Calculated properties

Crystal, Space group, System, Theory, Mean atomic volume [Å³/atom]
Ge2SnN4, Pm, -, GGA-PBEsol, 13.5
indium gallium aluminum oxide (InGa2AlO6), R3, uniaxial [1-100] strain of +1%, GGA-PBEsol, 10.2
Cd3SSeTe, P3m1, -, Stillinger-Weber (force field), 28.6
Ga4P3As, I-42m, -, r²SCAN, 20.8
vanadium niobium oxide (VNbO4), Cmmm, +2% biaxial strain parallel to (001), MACE-MPA-0 (machine-learned potential), 11.9
W5Ge4Si6, Cm, -, MACE-MPA-0 (machine-learned potential), 14.2
GeSi3, P3m1, -, LDA, 20.0
intermetallic CoPtFe2, P2/m, -, GGA-PBE, 12.8
cadmium zinc sulfide (Cd2Zn3S5), R3m, +1.2% biaxial strain parallel to (0001), Stillinger-Weber (force field), 22.0
In2NP, P3m1, -, PET-OMat-S (machine-learned potential), 21.0
magnesium tin nitride, P3m1, -, LDA, 13.6
hafnium zirconium sulfide (HfZrS4), P-3m1, -1.6% biaxial strain parallel to (0001), MACE-MPA-0+D3(BJ) (machine-learned potential), 21.3